DFT results

compound, case, functional, remark, conduction band minimum below the vacuum level [eV]
indium(II) sulfide, "sheet, bilayer, one layer rotated by 180°, S at the hollow site", r²SCAN+D3(BJ), -, 4.60
tungsten(IV) sulfide, "sheet, bilayer, one layer rotated by 180°, S at the hollow site", LDA, -, 4.09
BiSbSeTe2, "sheet, two layers, parallel, Te over Te", HSE06, doubtful, 4.22
dibismuth tritelluride, "sheet, 180°-twisted bilayer, Te-on-Te stacking", HSEsol, -, 4.35
Bi2S3, "sheet, two layers, parallel, S over Bi", PBEsol+D3(BJ), -, 5.15
GeSb2S4, sheet, HSE06, doubtful, 5.86
indium(II) selenide, sheet, PBE+D3, -, 4.43
cadmium dibromide, "sheet, bilayer, 0° twist, Br over deeper-lying Br", r²SCAN+D3(BJ), -, 3.83
InGaS2, "sheet, two layers, parallel, S over Ga", SCAN, doubtful, 4.16
MoSeTe, "sheet, two layers, turned 180°, Se over Mo", LDA, doubtful, 3.68
InGaSeTe, "sheet, two layers, turned 180°, Te over In", HSEsol, doubtful, 4.43
SnBiSbTe4, sheet, rVV10, doubtful, 4.55
Ge2SbScSe5, sheet, HSE03, doubtful, 4.10
gallium monoselenide, "sheet, bilayer, parallel stacking, Se over Se", HSE06, -, 3.41
WSeTe, sheet, HSE06@PBE, doubtful, 3.52
Sb2Se2Te, "sheet, two monolayers stacked with a 180° twist, selenium above tellurium", PBE+D3, doubtful, 3.92
MoSTe, "sheet, two monolayers stacked with a 180° twist, sulfur above tellurium", r²SCAN+rVV10, doubtful, 3.32
ordered GaTe0.5Se0.5, "sheet, bilayer, parallel stacking, Te over Ga", LDA, doubtful, 4.66
Si3H, sheet, PBE0@PBE, -, 3.13
MoTe2, "sheet, two layers, parallel, Te over Te", r2SCAN, -, 3.84
plumbous iodide, "sheet, bilayer, 180° twist, I above subsurface I", PBE+D3(BJ), -, 3.80
ordered HfNI0.5Br0.5, "sheet, two monolayers stacked with a 180° twist, iodine above hafnium", HSE06@PBE, doubtful, 4.30
PtSSe, "sheet, 180°-twisted bilayer, Se-on-Se stacking", PBE, doubtful, 5.19
zirconium disulphide, "sheet, two monolayers stacked with a 180° twist, sulfur above zirconium", r²SCAN+rVV10, -, 5.38
Sb2SSeTe, "sheet, two monolayers stacked with a 180° twist, tellurium above antimony", HSE03, doubtful, 5.60
BiSbTe3, "sheet, two layers, turned 180°, Te over Sb", LDA, -, 4.64
ZrAsBr, "sheet, two layers, turned 180°, As over As", LDA, doubtful, 3.92
Bi2Se3, "sheet, two layers, parallel, Se over a deeper Se", LDA, -, 5.26
platinum disulphide, "sheet, bilayer, 180° twist, S above subsurface S", r2SCAN, doubtful, 4.74
SnZnSe2, "sheet, bilayer, parallel stacking, Se over Se", SCAN, doubtful, 5.80
gallium monosulfide, "sheet, 180°-twisted bilayer, S-on-S stacking", PBE+D3(BJ), -, 3.85
BiSbSe2Te, "sheet, bilayer, parallel stacking, Se over Te", PBEsol+D3(BJ), -, 4.67